DFT results

Task: estimate the DFT (r2SCAN) result for RaRhCuH6 (P6_3/m).
Answer: magnetic moment 0.00 μ_B/atom

Q: What does DFT (r2SCAN) give for V2AuGe (P4/mmm)?
A: The magnetic moment is 0.00 μ_B/atom.

Task: estimate the DFT (r2SCAN) result for Rb2SrBeH6 (Cmc2_1).
Answer: magnetic moment 0.00 μ_B/atom

Task: estimate the r2SCAN+rVV10 result for LiCrTaS3 (Cm) (remark: the magnetic order is undecided).
Answer: magnetic moment 0.00 μ_B/atom

Task: estimate the DFT (r2SCAN) result for La2ZrO5 (R-3m).
Answer: magnetic moment 0.00 μ_B/atom

Q: What does r2SCAN+U give for NiHf2O6 (P2_12_12_1)?
A: The magnetic moment is 0.00 μ_B/atom.

Task: estimate the r2SCAN+rVV10 result for NbNi3P3 (Pnma).
Answer: magnetic moment 0.00 μ_B/atom

Task: estimate the r2SCAN+U result for Cu2Au2TiO4 (P-1) (remark: the magnetic order is undecided).
Answer: magnetic moment 0.04 μ_B/atom